First-principles data

| crystal | symmetry | lab value | functional | result |
|---|---|---|---|---|
| rhombohedral cesium germanium chloride | - | spontaneous polarisation = 15 μC/cm² (perovskite, 298 K, may be a minimum value from hysteresis loops) | r2SCAN+rVV10 | spontaneous polarization 22.5 μC/cm2; upper bound on the polarization switching barrier 19.7 meV atom⁻¹; upper bound to the double-well depth of the polar distortion 19.7 meV atom⁻¹; ideal polarisation reversal field (upper limit) 7.4 MV/cm; energy difference ΔE (non-polar reference minus polar structure) 19.7 meV atom⁻¹ |
| Cs2PbO3 | Cmcm | - | r2SCAN | spontaneous polarization 0.0 μC/cm2 |
| Mg2AlSbO6 | R3 | - | r2SCAN | spontaneous polarization 68.9 μC/cm2; upper bound on the polarization switching barrier 74.9 meV atom⁻¹; upper bound to the double-well depth of the polar distortion 40.2 meV atom⁻¹; ideal polarisation reversal field (upper limit) 62.2 MV/cm; energy difference ΔE (non-polar reference minus polar structure) 40.2 meV atom⁻¹ |
| Hg2CdS3 | Cmc21 | - | r2SCAN+rVV10 | spontaneous polarization 52.5 μC/cm2; upper bound on the polarization switching barrier 83.5 meV atom⁻¹; upper bound to the double-well depth of the polar distortion 83.5 meV atom⁻¹; ideal polarisation reversal field (upper limit) 17.2 MV/cm; energy difference ΔE (non-polar reference minus polar structure) 83.5 meV atom⁻¹ |
| BaFe2Nb2O9 | Fmm2 | - | r2SCAN+U | spontaneous polarization 9.4 μC/cm2; upper bound on the polarization switching barrier 0.1 meV atom⁻¹; upper bound to the double-well depth of the polar distortion 0.1 meV atom⁻¹; energy difference ΔE (non-polar reference minus polar structure) 0.1 meV atom⁻¹ |
| ordered Ga0.5Al0.5N | Pmc21 | - | r2SCAN | spontaneous polarization 135 μC/cm2; upper bound on the polarization switching barrier 209 meV atom⁻¹; upper bound to the double-well depth of the polar distortion 209 meV atom⁻¹; ideal polarisation reversal field (upper limit) 42.3 MV/cm; energy difference ΔE (non-polar reference minus polar structure) 209 meV atom⁻¹ |
| Mg3Fe2O7 | Cmc21 | - | r2SCAN+U | spontaneous polarization 60.5 μC/cm2; upper bound on the polarization switching barrier 84.1 meV atom⁻¹ |
| ZrTi2O6 | Cm | - | r2SCAN | spontaneous polarization 36.5 μC/cm2; upper bound on the polarization switching barrier 6.4 meV atom⁻¹; upper bound to the double-well depth of the polar distortion 6.4 meV atom⁻¹; ideal polarisation reversal field (upper limit) 3.8 MV/cm; energy difference ΔE (non-polar reference minus polar structure) 6.4 meV atom⁻¹ |